First-principles data

## Cs2Se, (010) thin film, ~10 Å thick, outermost Cs replaced by K
DFT (r2SCAN) results
CBM depth below vacuum: 1.14 eV

## Cs2InBiI6 [R-3], (10-10)-oriented surface, 10.2 Å thick film
PBEsol+D3 results
CBM depth below vacuum: 4.04 eV

## GaPbIO6 [P312], (11-20) surface, 10.3 Å film
BLYP results
CBM depth below vacuum: 4.56 eV

## wurtzite MnSe, (10-10)-oriented surface, 14.3 Å thick film
DFT (r2SCAN) results
remark: not the ground state
CBM depth below vacuum: 4.00 eV

## NaGaSi [P63/mmc], (11-20)-oriented surface, 4.1 Å thick film
hybrid DFT (HSE06) results
CBM depth below vacuum: 2.43 eV

## Ra2SrPtO6 [Fm-3m], (110)-oriented surface, 6.1 Å thick film
HSE03 results
remark: doubtful
CBM depth below vacuum: 4.06 eV

## KAt [Fm-3m], (110)-oriented surface, 12.7 Å thick film
r²SCAN+D3(BJ)-ATM results
CBM depth below vacuum: 1.89 eV

## SrAu2SiSe4 [I222], (010) surface, 7.7 Å film
DFT-PBEsol results
CBM depth below vacuum: 3.89 eV

## Mg2C3 [C2/m], (100)-oriented surface, 4.7 Å thick film
mBEEF results
CBM depth below vacuum: 2.69 eV

## KIn2ClBr2 [I4/mmm], (110)-oriented surface, 9.6 Å thick film
hybrid DFT (HSE06) results
CBM depth below vacuum: 2.26 eV

## RbMgRhCl6 [P312], (11-20)-oriented surface, 6.2 Å thick film
TM results
CBM depth below vacuum: 5.67 eV

## Cd3SSeTe [Imm2], (100)-oriented surface, 8.7 Å thick film
DFT (r2SCAN) results
CBM depth below vacuum: 4.10 eV

## ZnInPS [R3m], (11-20)-oriented surface, 4.0 Å thick film
DFT-PBEsol results
CBM depth below vacuum: 3.52 eV

## Pb2SeTe [I41/amd], (100) surface, 9.4 Å film
DFT (LDA) results
CBM depth below vacuum: 4.19 eV

## Bi2OS2 [C2/m], two-dimensional (2D) nanosheet, 2L
r²SCAN+rVV10 results
CBM depth below vacuum: 3.46 eV

## Mg2Cd3S5 [I-4m2], (100) surface, 6.1 Å film
SOGGA results
CBM depth below vacuum: 3.76 eV